First-principles data

H at the Σ7 (321)[-111] symmetric tilt grain boundary in bcc Mo, 1.08 solute atoms per nm² by DFT-PBEsol (remark: the same calculation in r2SCAN missed its lab check) -> lowest segregation energy E_seg,min with respect to the most stable solute site in bulk Mo (negative if bound) -0.82 eV